Calculated properties

crystal, symmetry, system, method, remark, result, measured
CuBS₂, "I4̄2d, #122", "I-on-S substitution (I_S), substituted fraction x = 1/16", MACE-MPA-0+D3(BJ) (machine-learned potential), -, substitution energy 2.2 eV, -
Si₇Ge₆Sn, "Cm, #8", "neutral Si vacancy (V_Si) (site 7 of 7), 42-atom supercell, elemental reference states", SevenNet-0 (machine-learned potential), doubtful: a label or description may not fit the structure that was computed, defect formation energy 0.3 eV, -
beta-indium monoselenide, -, "atomically thin sheet, thickness 1 layer", r²SCAN+D3(BJ), -, energy of formation -0.6 eV/atom, -
Cu₃S₄, "Fd3̄m, #227", -, TPSS, doubtful: it includes the strain energy of another functional's geometry, energy of formation 0.0 eV/atom, -
SiSn (010) surface, "Amm2, #38", "d_slab = 6.4 Å, hydrogen termination", DFT (PBE), -, ionization energy 4.3 eV, -
akimotoite (MgSiO3), R-3, "(0001) surface, 13.7 Å film", PBE+D3(BJ), -, calculated band gap 4.4 eV, "bulk MgSiO3 (enstatite, Pbca): band gap 8.8 eV (300 K, normal-incidence specular reflectance)"
Sn₂CdMgO₆, "R3, #146", "neutral Cd vacancy (V_Cd), 40 atoms per supercell", DFT (PBEsol), -, mean outward shift of the defect site's first shell of neighbours 0.079 Å; largest shift of a host atom 0.171 Å, -
Hf2PbSi, Pmn21, "(100) surface, 4.0 Å film", DFT (PBE), -, surface energy 1.0 J/m2, -
TaZrC₂ (112̄0) surface, "R3̄m, #166", d_slab = 6.4 Å, DFT (PBEsol), -, surface energy 3.5 J/m2, -
NiCuAl, Cm, "(010) surface, 8.2 Å film", DFT (PBE), -, work function 4.3 eV, -
Sc₂In₂Se₃Te₃, "Imm2, #44", -, PET-OMat-S (machine-learned potential), -, highest zone-centre vibration of the computed cell 244.8 cm⁻¹, -
2H-lead(II) iodide, "P3̄m1, #164", "atomically thin sheet, number of layers: 2", DFT-LDA, -, mean electron mass 0.24 m_e, -